Calculations on Pu2Pt2Ge (plutonium platinum germanide) (space group P4/mbm, tetragonal) with GGA-PBEsol (remark: not the ground state) yield a volume of 20.4 Å³/atom.

Calculations on ScAgO2 (scandium silver oxide) (space group P3m1, trigonal) with r²SCAN yield a volume of 13.1 Å³/atom.